{"formula": "hexagonal perovskite Nb4Ba5O15", "case": "substitutional Bi impurity at the Nb site (6-fold site), on 1 of 4 sublattice sites", "xc": "PBEsol0", "calculated maximum bandgap in the neighbourhood of the Fermi energy [eV]": 4.041, "calculated gap between the highest occupied and lowest unoccupied levels [eV]": 4.041, "experimental value": "undoped Nb4Ba5O15 (P-3m1): band gap 3.8 eV"}
{"formula": "Sn8Ni7", "sg": "#10", "case": "neutral Sn interstitial, 30-atom supercell, Ni-rich conditions", "xc": "PET-OMat-S (machine-learned potential)", "defect formation energy [eV]": 2.52}
{"formula": "ReCsF6", "sg": "#148", "case": "substitutional Cl impurity at the F site, on 1 of 18 sublattice sites", "xc": "DFT (PBEsol)", "total spin moment per cell [Bohr magnetons]": 6, "largest on-site spin moment [Bohr magnetons]": 1.059}
{"formula": "RuPdAs", "sg": "F-43m", "xc": "HSE06 hybrid DFT", "DOS within ~0.4 eV of EF [states/eV per atom]": 0.413, "GH [GPa]": 76.44, "Hill Young's modulus EH [GPa]": 203.9, "c11 [GPa]": 358.1, "c12 [GPa]": 127.5, "c44 [GPa]": 57.72}
{"formula": "AuAg3", "sg": "#59", "xc": "MACE-MPA-0 (machine-learned potential)", "V/N [Å^3/atom]": 18.0}
{"formula": "GaZn3Sr3", "sg": "#2", "case": "substitutional Hg impurity at the Zn site (next to 2 Zn), on 1 of 12 sublattice sites", "xc": "HISS", "DOS within ~0.4 eV of EF [states/eV per atom]": 0.523}
{"formula": "Zn2Cu4Y", "sg": "#139", "xc": "DFT (PBEsol)", "DOS within ~0.4 eV of EF [states/eV per atom]": 0.414}
{"formula": "Ag2BaGeSe4", "sg": "#23", "case": "substitutional Bi impurity at the Se site, on 1 of 16 sublattice sites", "xc": "r2SCAN meta-GGA", "lattice parameter a [Å]": 7.082, "b-axis length [Å]": 7.439, "cell length c [Å]": 8.338, "average distance from the impurity site to the 3 nearest atoms [Å]": 2.783, "ΔV/V (per-atom volumes) [%]": 1.225}
{"formula": "Re2SSeTe2", "sg": "#2", "xc": "optB88-vdW", "calculated Eg [eV]": 0.64}
{"formula": "damiaoite (In2Pt)", "case": "substitutional Ge impurity at the In site, on 1 of 16 sublattice sites", "xc": "DFT (PBEsol)", "DOS within ~0.4 eV of EF [states/eV per atom]": 0.418}
{"formula": "Pd2Mg4Ca", "sg": "#136", "case": "(001) surface plane, film thickness 4.4 Å", "xc": "SCAN+rVV10", "work function φ [eV]": 3.45}
{"formula": "Al4Ba2Si3Ge", "sg": "#21", "case": "substitutional As impurity at the Si site (5-fold site), on 1 of 9 sublattice sites", "xc": "HSE06 hybrid DFT", "substitution energy [eV]": -0.32}
{"formula": "Pb3Sr", "sg": "#221", "xc": "PET-OMAD-S (machine-learned potential)", "GH [GPa]": 16.04, "Hill Young's modulus EH [GPa]": 42.06, "c11 [GPa]": 50.47, "c12 [GPa]": 30.47, "c44 [GPa]": 22.01, "ν (Hill average)": 0.311}
{"formula": "Zn3BeSeTe3", "sg": "#8", "case": "(010) surface plane, film thickness 10.3 Å", "xc": "DFT (PBEsol)", "electron affinity [eV]": 3.44}
{"formula": "Zr6NO2", "sg": "#58", "case": "neutral N interstitial, 36-atom supercell, elemental reference states", "xc": "SOGGA", "remark": "doubtful: it includes the strain energy of another functional's geometry", "defect formation energy [eV]": -3.32}
{"formula": "CoCrP", "sg": "#62", "xc": "DFT (PBEsol)", "DOS within ~0.4 eV of EF [states/eV per atom]": 1.028, "spin polarisation in the vicinity of the Fermi level [%]": 21.00, "largest on-site spin moment [Bohr magnetons]": 1.133}